Computed values

| compound | space group | case | theory | volume per atom [Å³ per atom] |
|---|---|---|---|---|
| Sn2Ca3O7 | Cmmm, No. 65 | - | MACE-MPA-0 (machine-learned potential) | 14.1 |
| ordered Cd0.6Hg0.4S | R3m, No. 160 | - | CAM-B3LYP | 25.8 |
| CdZn2In2O6 | R3m | at 10 GPa | r²SCAN+rVV10 | 12.5 |
| Pd2NiTi3Ge3 | Amm2, No. 38 | +4.5% uniaxial strain along [100] | LDA | 14.5 |